Q: What does rev-vdW-DF2 give for W(CO)6 adsorbed on bare Ru(0001) (coverage 0.99 per nm², intact) (remark: at best metastable, as a reacted form is lower in r2SCAN+rVV10)?
A: The shortest bond from adsorbate W to surface Ru is 2.72 Å.